{"compound": "polar o-Hf0.5Zr0.5O2 with 18.8% of the cations replaced by Fe and 4.69% of the O sites left vacant as compensation", "system": "cell relaxed to zero stress, single Hf13Zr13Fe6O61 SQS, all units switched together through Pbcm, oxygen penetrating the cation planes", "method": "r²SCAN+rVV10", "remark": "not checked against measurements; an electronic state is unsure", "ferroelectric switching barrier [meV per formula unit]": 137.1, "ΔE(reversed − initial), same dopant site occupancy [meV per formula unit]": 34.4, "Psp (half the switching charge along c) [μC/cm²]": 72.4}
{"compound": "yttrium-doped wurtzite Al0.75Sc0.25N (8.33% of cation sites)", "system": "(0001) film, εxx = εyy = -2%, single SQS cell (Al32Sc12Y4N48)", "method": "r²SCAN+rVV10", "mass density [g/cm^3]": 3.647, "effective polar-mode frequency perpendicular to the c-axis [cm⁻¹]": 610, "effective polar optical phonon frequency parallel to the c axis [cm⁻¹]": 511}
{"compound": "titanium nitride TiN", "space_group": "Fm-3m", "system": "randomly distributed Al_Ti substitutional defects, 24% of Ti sites, equivalent to 12.0 per 100 total lattice sites", "method": "r²SCAN on PBEsol geometries", "DOS at EF [states/(eV atom)]": 0.31}
{"compound": "a-InGaZnO (In:Ga:Zn = 3:1:2)", "system": "O atom (neighbours Ga at 1.86 Å (which has 4 O), In at 2.11 Å (5 O), In at 2.22 Å (5 O); 3.56 Å from the defect) at an O vacancy holding one H (charge -1; as H on metal; the missing O was bonded to 4 In; nearest metals In at 1.9 Å, In at 2.0 Å, In at 2.3 Å, In at 2.3 Å and Ga at 3.5 Å)", "method": "LAK ΔSCF on r²SCAN geometries", "remark": "not checked against measurements; a learned potential made the glass; metals trap two of the electrons, and in HSE06 such forms are almost never as stable as charge +1; without the cell's charged background, about 0.2 eV higher per unit of positive charge", "oxygen 1s core-level binding energy minus its mean value in the film without defects [eV]": -0.37}
{"compound": "clean Si(100)-p(2×2) (buckled dimers) + 0.8 HCl/nm²", "system": "recoil ejection of Cl from the surface, outermost Cl atom with 1 Cl-Si bond to the surface, recoil along the outward surface normal, 1.18 nm² cell, 0 K", "method": "r²SCAN molecular dynamics", "remark": "this method missed its lab check on differences between elements' cohesive energies", "minimum recoil energy for ejection [eV]": 4.95, "recoil threshold in units of the frozen-atom removal energy": 1.21}
{"compound": "surface reaction Al(CH3)2(ads) + MoF6(ads) → Al(CH3)2F(ads) + MoF5(ads) on Mo(111)", "method": "rev-vdW-DF2", "Mo-F separation at the saddle point for the dissociating bond [angstrom]": 2.08, "dTS(Al-F), forming bond [angstrom]": 2.99, "magnitude of the imaginary frequency at the transition state in the rigid-slab approximation [cm⁻¹]": 28, "net Bader charge on the adsorbate in the activated complex [e]": -2.00, "zero-point energy correction to the forward activation energy [eV]": 0.05}
{"compound": "amorphous SiO2 with 4.1 OH/nm²", "system": "reaction [C4H11O2Si]* + Mo(CO)6 → [C4H11O2Si]Mo(CO)5* + CO at a full inhibitor layer of butyltrihydroxysilane (bound by Si(nBu)(OH)3 + H* → SiC4H11O2* + H2O; 2.8 per nm²), less one molecule per cell,, 1.45 nm² supercell, gas pressure 10 Pa", "method": "transition-state theory on rev-vdW-DF2//r²SCAN+rVV10", "remark": "not checked against measurements; one patch of a glass that a learned potential made; the slab has a lower form; with estimated vibrations", "lg(r_net / s⁻¹) per site, competing pathways excluded, T = 150 °C": -9.3, "lg(r_net / s⁻¹) per site, competing pathways excluded, T = 250 °C": -7.5, "lg(r_net / s⁻¹) per site, competing pathways excluded, T = 350 °C": -6.3}
{"compound": "diamond (C)", "system": "pair made of a lattice vacancy and H at an interstitial site, lowest-energy configuration for each charge state", "method": "HSE06", "relaxation volume at charge +1, Fermi level at the top of the valence band [Å³]": 2.2, "relaxation volume in charge state +1 with the Fermi level at the conduction band minimum [Å³]": 3.1, "minimum dE_f/dε over defect orientations for biaxial tensile strain in the (001) plane, q = +1, EF at the VBM [meV/%]": -117, "max. slope of formation energy vs. (001) biaxial tensile strain across orientational variants of the defect, q = +1, EF = VBM [meV/%]": -114, "minimum ∂E_form/∂ε over orientations, uniaxial tension along [110] with lateral relaxation, charge state +1, Fermi level at Ev [meV/%]": -111, "max. dE_f/dε over orientations (uniaxial stress ∥ [110], tensile ε > 0, q = +1, EF = E_VBM) [meV/%]": -5}
{"compound": "carbon–strontium neutral-atom pair in isolation", "system": "for the lowest-energy unrestricted determinant found", "method": "scalar-relativistic r²SCAN", "twice the total spin projection (2S_z) at 0.45 Å": 0.00, "twice the total spin projection (2S_z) at 0.5 Å": 0.00, "twice the total spin projection (2S_z) at 0.6 Å": 0.00, "twice the total spin projection (2S_z) at 0.7 Å": 0.00, "twice the total spin projection (2S_z) at 0.8 Å": 0.00, "twice the total spin projection (2S_z) at 0.9 Å": 0.00}
{"compound": "rupture of the silicon–oxygen bond of the low-k organosilicate model compound Si(OSiH3)2(CH3)-OSiH3 by the H2F3⁻ anion in an aqueous medium", "system": "3 additional explicit water molecules, 1 M etchant, associative mechanism", "method": "ωB97M-V/SMD//B3LYP-D4", "remark": "this method missed its lab check; the change with temperature is unreliable", "ΔG‡(80 °C, largest rise from reactants or any earlier minimum) [kJ mol⁻¹]": 77.8, "decadic logarithm of the Eyring–Polanyi rate per bond in s⁻¹ at 80 °C with etchant at 1 mol dm⁻³": 1.4}
{"compound": "amorphous HfO2 with 6.7 OH per nm²", "system": "(cyclopentadienyl)tris(dimethylamido)hafnium adsorbed, 1.19 nm² cell", "method": "transition-state theory on HSE06-D3(BJ)//r²SCAN+rVV10", "remark": "not checked against measurements; includes a rearrangement of the surface; one patch of a glass that a learned potential made", "activation energy of non-dissociative desorption at 250 °C (Arrhenius) [eV]": 1.69, "base-10 logarithm of the rate constant for desorption of the intact molecule in s⁻¹ at 150 °C": 3.5, "base-10 logarithm of the rate constant for desorption of the intact molecule in s⁻¹ at 250 °C": 7.3, "base-10 logarithm of the rate constant for desorption of the intact molecule in s⁻¹ at 350 °C": 9.9, "base-10 logarithm of the rate constant for desorption of the intact molecule in s⁻¹ at 450 °C": 11.8}
{"compound": "α-Si3N4", "space_group": "P31c", "system": "Ag on Si's site, on the 6c site with 4 N neighbours at a mean 1.74 Å", "method": "r2SCAN", "remark": "the spin is unsure", "number of unpaired electrons (q = -2)": 1, "number of unpaired electrons (q = -3)": 0.0, "on-site magnetic moment of Ag in the -2 charge state, integrated over the PAW sphere [μB]": 0.34}
{"compound": "alpha-AlF3 (01-12), 5-fold coordinated site", "system": "reaction Al(C2H5)* + 2 F* → Al vacancy + AlF2(C2H5)(g) at a top Al atom (originally bonded to 5 F), simulation cell with a 1.92 nm² cross-section parallel to the surface", "method": "ωB97M-V//r²SCAN+rVV10", "remark": "not checked against measurements; a state may be metastable", "etch product desorption energy [eV]": 4.70}
{"compound": "the first transition state in the aqueous cleavage of the Si-N bond of Si(OH)3-N(SiH3)2 (a cluster model of silicon nitride) by NH2OH (by its O)", "system": "3 further explicit waters, etchant at 1 mol/L, associative path; at this point: Si-O forms", "method": "ωB97M-V/SMD//B3LYP-D4", "Si–N(leaving group) Wiberg bond index": 0.72, "IAO charge on the central Si atom [e]": 1.84, "charge of the departing N atom in the intrinsic atomic orbital basis [e]": -1.34, "WBI of the forming Si–O bond": 0.20}
{"compound": "gaseous SiHI", "system": "name: iodosilylene", "method": "ωB97X-D3(BJ)", "Si–H distance [angstrom]": 1.518, "Si–I distance [angstrom]": 2.438, "H-Si-I bond angle [deg]": 93}
{"compound": "aqueous half-reaction [TiCl2(H2O)4]²⁺ + e⁻ ⇌ [TiCl2(H2O)4]⁺", "method": "LC-ωPBE-D3(BJ)/SMD//B3LYP-D4 with no outer waters and a literature proton hydration energy", "remark": "the same calculation in ωB97M-V/SMD missed its lab check; the method's mean absolute error on like measurements is 0.44 V", "standard electrode potential relative to the standard hydrogen electrode (SHE) [V]": 1.65}
{"compound": "glassy MgSiO3", "system": "reaction Si-O + H2O → Si-OH + H-O of one molecule with one Si-O bond, single typical site: bond length 1.62 Å, Si under attack with 4 O neighbors, departing O with 2 Si neighbors and a bond angle of 122°", "method": "PBE0-D3(BJ) on r²SCAN+rVV10 geometries", "remark": "barely checked against measurements; a learned potential made the glass; other bonds change too; probably about 0.2 eV too low, to judge by coupled cluster on molecules; the search is unsure in glasses with a metal; the highest of 2 saddles; includes the molecule's move from another atom, where it may react more easily; the attacked bond doesn't fully break", "activation energy Ea from the lowest-energy pre-reaction state at the bond [eV]": 1.71}
{"compound": "Zn grown pseudomorphically on Ag(100)", "method": "RPBE", "remark": "the same calculation in r2SCAN+rVV10 missed its lab check on wetting", "incremental formation energy per atom of layer 1 vs. unstrained bulk metal (negative values indicate wetting) [eV]": 0.05, "energy per atom to add ML 2, referenced to strain-free bulk metal [eV]": -0.02, "energy per atom to add ML 3, referenced to strain-free bulk metal [eV]": 0.03, "γ(1 ML/substrate) − γ(bare substrate), with μ_metal = E_bulk [J m⁻²]": 0.10, "adsorption energy per atom of the first monolayer, free-atom reference (positive = exothermic) [eV]": 0.69, "overlayer-to-subsurface energy difference per atom, E_sub − E_surf, for the first ML capped by one substrate layer [eV]": -0.18}
{"compound": "the reaction Rh(cod)(Cp)* + O* → Rh(cyclo[CH2CH2CHCHCH2CHCHCH])(Cp)* + OH* on Rh(111) precovered with 7.6 O per nm²", "system": "1.57 nm² cell, cod: 1,5-cyclooctadiene", "method": "r²SCAN+rVV10//rev-vdW-DF2", "remark": "the same calculation in rev-vdW-DF2 missed its lab check on clean surfaces' barriers; the layer rearranges into a higher form than its reference, and a lower one may exist; the search may have missed a lower arrangement of the layer; the slab's lower magnetic state isn't used; the clean surface's cell may differ in width; it binds differently on the clean surface", "difference in gas-referenced transition-state energy between the covered and clean surfaces (covered − clean) [eV]": 0.76}
{"compound": "zinc-blende AlN co-doped with 8.33% Mg on the cation sublattice and 8.33% O on the anion sublattice", "system": "zero stress, one Al44Mg4N44O4 special quasirandom structure (SQS)", "method": "r²SCAN+rVV10", "effective CN of O": 3.8, "mean interatomic distance from O to its bonded neighbors [angstrom]": 1.920}
{"compound": "NH2/H-terminated AlN(10-10) (one NH2 on each surface Al, one H on each surface N)", "system": "band of the scissor of CH2 bonded to C and N (mixed with the antisymmetric deformation of CH3 bonded to C; antisymmetric deformation of CH3 bonded to N; 3 modes per cell) at the reacting site after the step N-H* + Hf(NEtMe)4 → N-Hf(NEtMe)3* + HNEtMe, cell covering 0.9 square nanometres", "method": "r²SCAN+rVV10", "remark": "not checked against measurements; noisy force constants; the product may have lower forms", "IR band intensity per simulation cell (electric field along the surface normal) [km/mol]": 1.4}
{"compound": "Cp(ads) → cyclo[CCHCHCHCH](ads) + H(ads) on the Si-terminated (10-12) surface of NbSi2", "method": "harmonic transition-state theory on RPBE//rev-vdW-DF2", "remark": "the surface itself rearranges", "log10 of the reverse reaction rate per site in s⁻¹ at unit coverages and 300 °C": 5.2}
{"compound": "the gas-phase dissociative ionization e⁻ + BCl3(NCMe) → BCl2(NCMe)⁺ + Cl + 2 e⁻", "system": "NCMe: acetonitrile", "method": "CCSD(T)//ωB97X-D3(BJ)", "remark": "not checked against measurements", "thermochemical reaction threshold ΔE(0 K) [eV]": 10.05}
{"compound": "low-density non-crystalline InGaZnO4 (mass density 4.75 g/cm³)", "system": "In atom (bonded to 4 O; 3.74 Å from the defect) at an O vacancy holding one H (charge -1; as H on metal; the missing O was bonded to 1 Ga and 3 Zn; nearest metals Ga at 1.7 Å, Zn at 1.8 Å, Zn at 2.1 Å, Ga at 3.7 Å and In at 3.7 Å)", "method": "r2SCAN", "remark": "such values missed their lab check, which had only other elements; a learned potential made the glass; it may ionize in a larger cell; metals trap two of the electrons, and in HSE06 such forms are almost never as stable as charge +1", "¹¹⁵In nuclear quadrupole coupling constant (C_Q) [MHz]": -179, "quadrupolar asymmetry parameter ηQ": 0.47}
{"compound": "In-Zn-O in the amorphous phase (In:Zn at. ratio 1:1)", "system": "Zn atom (bonded to 5 O; 3.86 Å from the defect) at interstitial H (charge -1; as H on metal; nearest metals Zn at 1.7 Å, Zn at 1.8 Å, In at 2.2 Å, Zn at 3.3 Å and Zn at 3.3 Å)", "method": "HSE06 on r²SCAN geometries", "remark": "such values missed their lab check; a learned potential made the glass; usually not the lowest form at this charge; includes a lasting rearrangement of the glass", "⁶⁷Zn quadrupole coupling constant (C_Q) [MHz]": -18.5}
{"compound": "the gas-phase reaction InCl(OiPr)2 → In(OiPr)2 + Cl", "method": "ωB97M-V//PBE0-D3(BJ)", "remark": "not checked against measurements", "bond dissociation enthalpy at 298 K [kJ mol⁻¹]": 378.0, "Gibbs energy change on reaction at 298 K and 1 bar [kJ mol⁻¹]": 338, "Gibbs energy change on reaction at 500 K and 1 bar [kJ mol⁻¹]": 310, "Gibbs energy change on reaction at 700 K and 1 bar [kJ mol⁻¹]": 281}
{"compound": "the reaction SiCl2I2* → SiCl2I* + I* on Si-terminated CoSi2(111)", "method": "rev-vdW-DF2", "Si-I separation at the saddle point for the dissociating bond [angstrom]": 2.81, "magnitude of the imaginary frequency at the transition state in the rigid-slab approximation [cm⁻¹]": 35, "net Bader charge on the adsorbate in the activated complex [e]": -0.15, "zero-point energy correction to the forward activation energy [eV]": -0.03}
{"compound": "CO2 adsorbed on bare Pt(111)", "system": "coverage 0.94 per nm², intact", "method": "r²SCAN+rVV10", "adsorbate charge state from Bader charge analysis (net charge, electron gain negative) [e]": -0.02, "ΔWF on adsorption [eV]": -0.11}
{"compound": "gaseous SiMe(NMe2)2⁺", "system": "cation of: bis(dimethylamido)(methyl)silicon", "method": "ωB97M-V//ωB97X-D3(BJ)", "GS spin multiplicity": 1}
{"compound": "W(110) with 0.9 F per nm² on its terrace", "system": "etch step *WOF3 + *F → WOF4(g) (the W is an adatom, and takes F from the terrace), 1.13 nm² cell", "method": "RPBE//r²SCAN+rVV10", "remark": "not checked against measurements", "net reaction energy after product desorption [eV]": 1.97, "reaction energy to the adsorbed products, before desorption [eV]": 0.62, "desorption energy of the volatile product [eV]": 1.35}
{"compound": "rutile TiO2", "system": "(001) film strained 50% of the way to the lattice of SnO2, space group I-4, the ideal rutile cell's axes a ≤ b, single domain at 0 K and fixed strain", "method": "r²SCAN+rVV10 with PBEsol's Born charges and ε∞", "remark": "this method missed its lab check; its symmetry isn't settled; undoped rutile TiO2 comes out much too soft", "orientationally averaged static dielectric constant": 211, "total (electronic + ionic) out-of-plane dielectric constant": 304, "static εr (E ∥ a)": 164, "εb(0)": 164, "static dielectric constant along c": 304}
{"compound": "VSi2", "space_group": "P6222", "system": "V vacancy", "method": "r²SCAN + transition-state theory with r²SCAN vibrations", "remark": "this method missed its lab check on diffusion in compounds; a lower path may exist; uses lower magnetic states in which it wasn't relaxed", "log10 of the defect diffusivity in the basal plane in cm²/s at 300 °C": -42.2}